DFT results

Ca4 Co1 Ir1 Ru2 Sn8 (No. 8) | optB88-vdW (remark: doubtful: it includes the strain energy of another functional's geometry) | energy of mixing from Ca2RuIrSn4 and Ca2RuCoSn4 in the Amm2 structure: -0.157 meV/atom